At the ωB97M-V without VV10//ωB97X-D3(BJ) level, gaseous NiCpH (name: (cyclopentadienyl)hydridonickel) (remark: not checked against measurements) shows a mean static electronic polarizability ⟨α⟩ of 11.9 Å3.

At the r2SCAN+rVV10//rev-vdW-DF2 level, the reaction BC* → B* + C* on Si-terminated MnP-type RhSi(011) (axes b < a < c) (remark: not checked against measurements) shows a reaction energy relative to isolated adsorbed species, without coadsorbate interactions of 1.14 eV.

At the transition-state theory on r2SCAN+rVV10 level, the reaction Si-H + NH3 → Si-NH2 + H2 of one molecule with one Si-H bond in Si44N62H26 supercell representing amorphous SiN:H with 20 at% H (one representative 1.46 Å bond, attacked Si coordinated by 1 H and 3 N, leaving H by 1 Si) (remark: not checked against measurements; the glass is a bond-switching model; no tunnelling or back reaction) shows a log10 of the pre-exponential factor in s⁻¹ at 900 °C, including the zero-point contribution of 12.0.

At the PBE0-D3(BJ)//ωB97X-D3(BJ) level, the gas-phase dissociative ionization e⁻ + ScH(NHMe)2 → Sc(NHMe)2 + H⁺ + 2 e⁻ (remark: not checked against measurements) shows a reaction threshold energy from thermochemistry at 0 K of 16.66 eV.

According to r2SCAN+rVV10, B-doped polar orthorhombic HfO2 (Pca2₁) with B on 12.5% of cation sites and charge-compensating vacancies on 3.12% of O sites (stress-free, Hf28B4O62 SQS supercell, one configuration) has an average dynamical charge of B, Born (transverse) of 2.42 e, an average dynamical charge of Hf, Born (transverse) of 5.07 e and an average dynamical charge of O, Born (transverse) of -2.45 e.

According to HSE06, substitutional Ti on the Si site in 4H-silicon carbide (Wyckoff 2a site, 4-fold coordinated by C, mean neighbour distance 1.88 Å) (remark: this method missed its lab check) has a highest stable charge q of 0.00 e and a lowest stable defect charge state of -1 e.

According to PBEsol, the band of the rock of CH3 bonded to Si (mixed with the antisymmetric Si-C stretch of CH3 bonded to Si; the 2nd highest in wavenumber of 3 such; 2 modes per cell) at the reacting site after the step Si-H* + SiMe3(NMe2) → Si-SiMe3* + HNMe2 on Si(111), with one H on each top Si atom (1.2 nm² cell) (remark: the product may have lower forms) has an intensity-weighted harmonic frequency ΣI_iω_i/ΣI_i of 725 1/cm.

At the scalar-relativistic r2SCAN level, an isolated neutral C–Ru atom pair (lowest state found, φ defined by V(r) = (Z_1Z_2e²/4πε_0r)φ(r)) (remark: not checked against measurements) shows an interatomic screening function at 0.45 Å separation of 0.0872, an interatomic screening function at 0.5 Å separation of 0.0718, an interatomic screening function at 0.6 Å separation of 0.0490, an interatomic screening function at 0.7 Å separation of 0.0324, an interatomic screening function at 0.8 Å separation of 0.0203 and an interatomic screening function at 0.9 Å separation of 0.0121.